Calculated properties

Zr1.25Sc3.75Si3 (space group P63/mcm, #193), chemically disordered alloy by r²SCAN → mixing energy 11.5 meV/atom, interaction parameter 0.098 eV per shared site, density 3.90 g/cm³, volume above Vegard's law -0.3 %
Ba2Bi2SSc2 (space group I4/mmm, #139), (103)-oriented surface, top layer Bi, then Ba2Sc by r²SCAN+rVV10 → work function 3.2 eV